Calculated properties

Rb2Y2S3O (space group Pm) was studied in GGA-PBE (remark: doubtful), where its electron band mass equals 0.53 m₀.
Within PET-OMAD-S+D3(BJ) (machine-learned potential), hexagonal WSSe (space group P-6m2, hexagonal) (P-6m2 order with 5% unlike pairs) is found to have a formation energy from the elements of -0.8 eV per atom.
cubic cadmium scandium oxide (CdSc2O4) (space group Fd-3m, cubic) (on the lattice of CdGa2O4) was studied in GGA-PBEsol, where its computed bandgap equals 3.2 eV.
tetragonal PbSiGe2 (space group P-4m2, tetragonal) was studied in GGA-PBEsol, where its lowest q = 0 optical phonon frequency ν_opt (minus sign if imaginary) equals 50.10 1/cm.